{"compound": "hydroxylated monoclinic ZrO2(-111) surface (4.5 bridging OH/nm²)", "system": "I atom (bonded to Si) of intact adsorbed SiH2I2, at a coverage of 0.75/nm²", "method": "HSE06 ΔSCF on r2SCAN+rVV10 geometries", "remark": "not checked against measurements; at best metastable, as a reacted form is lower; a bond of the surface opens", "I 3d5/2 binding energy shift relative to I bonded to Si in gas-phase SiH2I2 [eV]": -3.36}
{"compound": "bare Rh(111)", "system": "I atom (bonded to Ti, and to 3 Rh of the surface; one of 3 alike) of intact adsorbed TiI4, coverage 1.01 per nm²", "method": "PBEsol ΔSCF on r2SCAN+rVV10 geometries", "remark": "not checked against measurements; partly dissociated, with a bond stretched by over 18%; at best metastable, as a reacted form is lower", "core-level I 3d5/2 binding-energy shift (relative to I bonded to Ti in gaseous titanium tetraiodide, after adding the adsorbate-free surface's work function) [eV]": -0.94}
{"compound": "(111)-oriented CoSi2 with a bare surface ending in the atomic planes Si, Co, Si", "system": "I atom (bonded to Si and Co of the surface; one of 2 alike) of reacted SiI4 (split into I2Si (on Co and Si) and 2 × I (on Co and Si)), at a coverage of 0.91/nm²", "method": "PBEsol ΔSCF on r2SCAN+rVV10 geometries", "remark": "not checked against measurements; other products may be lower", "ΔBE(I 3d5/2) vs. I bonded to Si in SiI4(g) (adsorbate-free surface work function Φ added) [eV]": -1.72}
{"compound": "unpassivated germanium (100) in the p(2×2) tilted-dimer structure", "system": "I atom (bonded to Hf, and to Ge of the surface; I-Hf 2.75 Å, I-surface Ge 2.90 Å) of intact adsorbed HfI4, at a coverage of 0.78/nm²", "method": "r2SCAN ΔSCF on r2SCAN+rVV10 geometries", "remark": "not checked against measurements", "I 3d5/2 binding energy shift relative to I bonded to Hf in gas-phase HfI4 [eV]": -0.96, "I 3d5/2 BE shift, initial-state part (reference: I bonded to Hf in gas-phase HfI4) [eV]": 1.00, "screening contribution to the I 3d5/2 binding energy shift with respect to I bound to Hf in gaseous HfI4 [eV]": -1.96}